First-principles data

Task: estimate the r2SCAN+rVV10 result for KLiS [P4/nmm].
Answer: magnetic moment per atom 0.00 μB/atom

Task: estimate the r2SCAN+rVV10 result for Pd3Pb2Te2 [Pmmn].
Answer: width of the hyperbolic energy window 0.00 eV, C* 3, L* value 76, a* value 1, b* value -3 and smallest principal value of ħω_p 2.79 eV